First-principles data

Q: What does harmonic transition-state theory on rev-vdW-DF2 give for the reaction H2O* + F* → HF* + OH* on Al/Cu-terminated η2-CuAl(001) (axes b < c < a) (remark: this method missed its lab check on barriers)?
A: The log10(k_rev/s⁻¹) at 300 °C, per site at unit coverages is 11.6.

Q: What does harmonic transition-state theory on r2SCAN+rVV10//rev-vdW-DF2 give for RhH(CO)₄* dissociation into RhH(CO)₃* and CO* on Rh(111) (remark: the same calculation in rev-vdW-DF2 missed its lab check on barriers; a ligand is bound by another atom than usual; the barrier may be far too high, as the path may not begin at the reactant's lowest pose; it probably has a faster way to split; the slab's lower magnetic state isn't used)?
A: The log10(k_rev/s⁻¹) at 300 °C, per site at unit coverages is 0.6.